Calculated properties

crystal	space group	system	functional	remark	result
Ti3MoRh2(10-10) surface	P-3m1	3.8 Å film	GAM	-	computed bandgap 0.0 eV
TaNb3N4	Imm2	Bi at the Nb position (site 1 of 2), 8.33% Bi	r2SCAN	-	DOS within ~0.4 eV of EF 0.134 states/eV per atom
Zr5AgIn3	P6_3/mcm	-	r2SCAN	-	DOS within ~0.4 eV of EF 0.836 states/eV per atom
ZrTi2C3(110) surface	I4/mmm	4.4 Å film	LDA	doubtful: it includes the strain energy of another functional's geometry	surface energy γ 2.1 J m⁻²
Sr2Au2Ge3	Cmcm	-	mBEEF	doubtful: it includes the strain energy of another functional's geometry	ΔEf -0.6 eV/atom
ScRhAs(10-10) surface	P-62m	22.7 Å film	HSE06	-	computed bandgap 0.0 eV
Ag2HfCl6	-	Zn at the Ag position in a sheet, 1 in 8	r2SCAN	-	electron affinity 4.1 eV
Pb3CdSeTe3(010) surface	Amm2	17.6 Å film	r2SCAN	-	electron affinity 3.8 eV
Sr2PdZnAl6	R-3	Pb at the Al position, 1 in 24	r2SCAN	-	substitution energy E_sub 0.9 eV
MgCd2Zn3Te6	Pm	neutral Te vacancy (site 2 of 6), 24-atom cell	HSE06	-	average displacement of first-nearest-neighbor atoms away from the defect site -0.180 angstrom; largest displacement of a host atom 1.834 angstrom
LaAu6Si2	P4/mmm	neutral Si vacancy, 36-atom cell, from the pure elements	r2SCAN+D4	doubtful: it includes the strain energy of another functional's geometry	formation energy 1.2 eV
Sc4Mn4PbSi3	I4mm	-	PBEsol	-	computed bandgap 0.0 eV